First-principles data

| Compound | Symmetry | Case | Functional | C_Q(⁶⁷Zn) [MHz] | Asymmetry parameter η | Voronoi atomic spin population ρ [electrons] | s-projected spin magnetization within the atom's PAW sphere [electrons] | Site-projected net spin of p character (PAW sphere) [electrons] | Integrated d spin density inside the atomic PAW sphere [electrons] |
|---|---|---|---|---|---|---|---|---|---|
| wurtzite ZnO | P6_3mc, no. 186 | complex formed by Li replacing Zn and Ag replacing Zn, charge 0, spin 1, about Cs symmetry, nucleus: Zn with 4 O at 1.95 to 2.01 Å, 3.26 Å from the atom with the most spin | HSE06 hybrid DFT | 12.7 | 0.24 | 0.004 | -0.003 | -0.002 | 0.009 |